DFT results

H-terminated Si(110) (one H per surface Si) after addition of 0.8 HCl per nm², recoil ejection of H from the surface, single trajectory, topmost H bonded to 1 surface Si atom and given 3.875 eV of kinetic energy along the outward normal, 1.25 nm² supercell, T = 0 K by r2SCAN molecular dynamics -> peak retarding force on the recoiling hydrogen atom 2.93 eV/Å, displacement of H along the outward surface normal at the maximum restoring force 0.62 Å, polar ejection angle θ as the H clears the surface 30 deg, E_kin,∥(H) on clearing the surface 0.06 eV, slab KE as H clears the surface 0.04 eV, greatest atomic displacement in the substrate at the instant the recoiling H escapes 0.09 Å